Simulation summary

compound  system  functional  remark  result
CH2CH2I adsorbed on Ru(0001) precovered with 4.9 C2H5 per nm²  1.02 nm² cell  rev-vdW-DF2  an adsorbed state may be short-lived; the layer has a lower arrangement that the search missed; the search may have missed a lower arrangement of the layer  shortest bond from adsorbate C to surface Ru 2.21 Å; shortest bond from adsorbate H to surface Ru 1.94 Å; shortest bond from adsorbate I to surface Ru 2.69 Å; longest C-H bond length within the adsorbate 1.15 Å; C-C bond length within the adsorbate 1.50 Å; C-I bond length within the adsorbate 2.25 Å
COH on the Al/Ru-terminated (110) surface of RuAl  -  rev-vdW-DF2  -  shortest bond from adsorbate C to surface Ru 1.95 Å; shortest bond from adsorbate C to surface Al 2.53 Å; C-O bond length within the adsorbate 1.34 Å; O-H bond length within the adsorbate 0.98 Å